{"compound": "saddle point for the gas-phase MoO2Br2 + NH3 → Mo(NH2O)(OH)Br2 addition", "system": "triplet path, step 2 of 2", "method": "ωB97X-D3(BJ)", "abs(ν_imag) [cm^-1]": 270, "q_Hirshfeld (first reactant fragment) [e]": -0.49, "summed atomic spin populations Σρ_spin of the reactant 1 fragment": 1.94}
{"compound": "θ-Al2O3", "system": "Na diffusing interstitially, path: the lowest for long-range travel along one line, charge +1", "method": "hybrid DFT (HSE06)", "remark": "a rival form or path lies close; not checked against measurements", "lowest eigenvalue of the saddle-point elastic dipole tensor relative to the orientation-averaged ground state (positive for lattice expansion) [eV]": -1.2, "intermediate principal value of the saddle-point elastic dipole tensor relative to the orientation-averaged ground state (positive = expansive) [eV]": 2.7, "highest principal value of the activation elastic dipole tensor (saddle point minus orientation-averaged ground state, positive for expansion) [eV]": 3.5}
{"compound": "single gas-phase pair of neutral Sc and Kr atoms", "system": "lowest electronic state found, the interaction energy over the bare nuclei's repulsion", "method": "scalar-relativistic r2SCAN", "remark": "not checked against measurements", "screening function at an interatomic distance of 2 Å": 0.000648, "screening function at an interatomic distance of 2.2 Å": 0.000350, "screening function at an interatomic distance of 2.4 Å": 0.000200, "screening function at an interatomic distance of 2.6 Å": 0.000118, "screening function at an interatomic distance of 2.8 Å": 7.51e-05, "screening function at an interatomic distance of 3 Å": 5.02e-05}
{"compound": "hydroxylated α-cristobalite SiO2(101) with 4.9 single silanols per nm²", "system": "reaction Hf-O-H* + SiCl4 → Hf-O-SiCl3* + HCl (next cycle's ligand exchange; following O-H* + HfCl4 → O-HfCl3* + HCl and then O-HfCl3* + H2O → O-HfCl2(OH)* + HCl and then O-HfCl2(OH)* + H2O → O-HfCl(OH)2* + HCl and then O-HfCl(OH)2* + H2O → O-Hf(OH)3* + HCl; the grafted Hf is bonded to one O and one OH of the surface), 1.63 nm² cell", "method": "r2SCAN+rVV10", "remark": "not checked against measurements", "pre-reaction adsorption energy, negative when bound [eV]": -0.68, "ΔE_rxn from the separated reactants to the separated products [eV]": -0.45, "best-site reaction energy including product desorption, from separated reactants to separated products (best of the sites found) [eV]": -0.71, "E(adsorbed products) − E(separated reactants), before desorption [eV]": -1.02, "E_des of the gaseous product [eV]": 0.56}